Computed values

Y$_{2}$RhCu$_{3}$ [Fmmm] | DFT-r2SCAN | reflectance at 450 nm: 56 % | reflectance at 550 nm: 56 % | reflectance at 633 nm: 58 % | reflectance at 650 nm: 58 %
EuNiH$_{3}$ [Pm$\bar{3}$m] | DFT-r2SCAN | reflectance at 450 nm: 30 % | reflectance at 550 nm: 27 % | reflectance at 633 nm: 24 % | reflectance at 650 nm: 24 %
Y$_{12}$Ni$_{6}$P [Im$\bar{3}$] | DFT-r2SCAN | reflectance at 450 nm: 51 % | reflectance at 550 nm: 48 % | reflectance at 633 nm: 48 % | reflectance at 650 nm: 48 %
TaNb$_{2}$Ru [P4/mmm] | DFT-r2SCAN | reflectance at 450 nm: 56 % | reflectance at 550 nm: 58 % | reflectance at 633 nm: 60 % | reflectance at 650 nm: 61 %
Re2SbO6 [C2/c] | DFT-r2SCAN | reflectance at 450 nm: 24 % | reflectance at 550 nm: 22 % | reflectance at 633 nm: 26 % | reflectance at 650 nm: 27 %
Zr$_{2}$CuSi$_{2}$ [C2/m] | DFT-r2SCAN | reflectance at 450 nm: 46 % | reflectance at 550 nm: 49 % | reflectance at 633 nm: 50 % | reflectance at 650 nm: 50 %
LaNiRhSbP [P4/nmm] | DFT-r2SCAN | reflectance at 450 nm: 47 % | reflectance at 550 nm: 48 % | reflectance at 633 nm: 51 % | reflectance at 650 nm: 50 %
TiVB$_{2}$ [Amm2] | DFT-r2SCAN | reflectance at 450 nm: 46 % | reflectance at 550 nm: 46 % | reflectance at 633 nm: 50 % | reflectance at 650 nm: 51 %
Y$_{2}$Ni$_{4}$Ge$_{3}$P [P4mm] | DFT-r2SCAN | reflectance at 450 nm: 40 % | reflectance at 550 nm: 41 % | reflectance at 633 nm: 43 % | reflectance at 650 nm: 43 %
Ni$_{8}$Sn [I4/mmm] | DFT-r2SCAN | reflectance at 450 nm: 59 % | reflectance at 550 nm: 64 % | reflectance at 633 nm: 67 % | reflectance at 650 nm: 68 %
Ba$_{2}$AlBiAs [P2$_{1}$/m] | r2SCAN+rVV10 | reflectance at 450 nm: 36 % | reflectance at 550 nm: 30 % | reflectance at 633 nm: 29 % | reflectance at 650 nm: 30 %
Ba2Ga3Al4Si [P-4m2] | DFT-r2SCAN | reflectance at 450 nm: 62 % | reflectance at 550 nm: 60 % | reflectance at 633 nm: 57 % | reflectance at 650 nm: 56 %
Pd3Pt2Sb2 [C2/m] | DFT-r2SCAN | reflectance at 450 nm: 52 % | reflectance at 550 nm: 55 % | reflectance at 633 nm: 56 % | reflectance at 650 nm: 57 %
Hf2RuAu [P4/mmm] | DFT-r2SCAN | reflectance at 450 nm: 38 % | reflectance at 550 nm: 44 % | reflectance at 633 nm: 51 % | reflectance at 650 nm: 53 %
Pt$_{4}$Sn [I4/m] | DFT-r2SCAN | reflectance at 450 nm: 51 % | reflectance at 550 nm: 60 % | reflectance at 633 nm: 62 % | reflectance at 650 nm: 62 %
LaIrAl2 [R-3m] | DFT-r2SCAN | reflectance at 450 nm: 49 % | reflectance at 550 nm: 46 % | reflectance at 633 nm: 52 % | reflectance at 650 nm: 54 %
Pd$_{2}$Au$_{5}$Al [Pbam] | DFT-r2SCAN | reflectance at 450 nm: 51 % | reflectance at 550 nm: 56 % | reflectance at 633 nm: 63 % | reflectance at 650 nm: 65 %
Nb6C5O [C2/m] | DFT-r2SCAN | reflectance at 450 nm: 45 % | reflectance at 550 nm: 59 % | reflectance at 633 nm: 64 % | reflectance at 650 nm: 64 %
Ti$_{3}$VAl$_{2}$C$_{2}$ [P3m1] | DFT-r2SCAN | reflectance at 450 nm: 46 % | reflectance at 550 nm: 44 % | reflectance at 633 nm: 45 % | reflectance at 650 nm: 45 %
Ta$_{2}$NbSb [P4$_{2}$/mmc] | DFT-r2SCAN | reflectance at 450 nm: 57 % | reflectance at 550 nm: 54 % | reflectance at 633 nm: 54 % | reflectance at 650 nm: 55 %
LaMg$_{5}$Ni$_{2}$ [Immm] | DFT-r2SCAN | reflectance at 450 nm: 68 % | reflectance at 550 nm: 64 % | reflectance at 633 nm: 63 % | reflectance at 650 nm: 63 %
TiPd$_{2}$Au$_{2}$ [C2/m] | DFT-r2SCAN | reflectance at 450 nm: 63 % | reflectance at 550 nm: 57 % | reflectance at 633 nm: 56 % | reflectance at 650 nm: 57 %
Pd$_{5}$CuAu$_{4}$ [P4/mmm] | DFT-r2SCAN | reflectance at 450 nm: 52 % | reflectance at 550 nm: 58 % | reflectance at 633 nm: 61 % | reflectance at 650 nm: 62 %
TiTaSe$_{4}$ [C2/m] | r2SCAN+rVV10 | reflectance at 450 nm: 22 % | reflectance at 550 nm: 33 % | reflectance at 633 nm: 43 % | reflectance at 650 nm: 44 %
B2Rh5ZnZr2 [P4/mbm] | DFT-r2SCAN | reflectance at 450 nm: 47 % | reflectance at 550 nm: 52 % | reflectance at 633 nm: 56 % | reflectance at 650 nm: 56 %
Ag6ZnAl [P-6m2] | DFT-r2SCAN | reflectance at 450 nm: 70 % | reflectance at 550 nm: 83 % | reflectance at 633 nm: 88 % | reflectance at 650 nm: 89 %
SrRhPdSi$_{2}$ [I$\bar{4}$m2] | DFT-r2SCAN | reflectance at 450 nm: 32 % | reflectance at 550 nm: 46 % | reflectance at 633 nm: 54 % | reflectance at 650 nm: 56 %
La$_{4}$AgC [C2/c] | DFT-r2SCAN | reflectance at 450 nm: 47 % | reflectance at 550 nm: 53 % | reflectance at 633 nm: 53 % | reflectance at 650 nm: 54 %
FeGaAl [I4mm] | DFT-r2SCAN | reflectance at 450 nm: 54 % | reflectance at 550 nm: 49 % | reflectance at 633 nm: 52 % | reflectance at 650 nm: 53 %
Mg$_{5}$Si$_{3}$ [P4/ncc] | DFT-r2SCAN | reflectance at 450 nm: 64 % | reflectance at 550 nm: 55 % | reflectance at 633 nm: 56 % | reflectance at 650 nm: 56 %
Ca$_{2}$Ni$_{4}$Ge$_{3}$P [P4mm] | DFT-r2SCAN | reflectance at 450 nm: 42 % | reflectance at 550 nm: 36 % | reflectance at 633 nm: 37 % | reflectance at 650 nm: 42 %
Sc$_{3}$PtAl$_{3}$Sn$_{2}$ [P$\bar{6}$2m] | DFT-r2SCAN | reflectance at 450 nm: 45 % | reflectance at 550 nm: 48 % | reflectance at 633 nm: 53 % | reflectance at 650 nm: 53 %